Computed values

## formation of NH2NH* and H* from N2H4* on the Mo(321) slab with Cp preadsorbed at a surface density of 2.4 nm⁻², surface cell area 1.67 nm²
harmonic transition-state theory on RPBE//rev-vdW-DF2 results
remark: the layer has a lower arrangement that the search missed; any barrier to entering the layer is left out
log10 γ (reaction probability per gas-phase collision with the surface, no blocking by the layer, 300 °C): -3.1

## reaction Ru(C6H6)(chd)* → Ru(cyclo[CH2CHCHCHCHCH])(C6H6)* + H* on Ru(0001) precovered with 7.5 CO per nm², 1.59 nm² cell, chd: 1,3-cyclohexadiene
harmonic transition-state theory on r2SCAN+rVV10//rev-vdW-DF2 results
remark: the same calculation in rev-vdW-DF2 missed its lab check on clean surfaces' barriers; any barrier to entering the layer is left out; may be too fast, as any rise to the separated fragments isn't counted
log10 γ (reaction probability per gas-phase collision with the surface, no blocking by the layer, 300 °C): 0.0